Q: What does WC give for Cu<sub>2</sub>Sr<sub>3</sub>Ge<sub>3</sub> (010) [Cmcm] (11.4 Å thick)?
A: The work function φ is 3.08 eV.